Simulation summary

r2SCAN on HSE06 geometries predicts that Ag on Zr's site in monoclinic ZrO2 (P21/c) (charge 0, spin 1/2, about C1 symmetry, nucleus: Zr with 7 O at 2.08 to 2.18 Å, 2.08 Å from the atom with the most spin) (remark: a lower, rearranged state exists) has a quadrupolar coupling constant of ⁹¹Zr of -40.7 MHz and a spin density integrated over the atom's Voronoi cell of -0.019 electrons.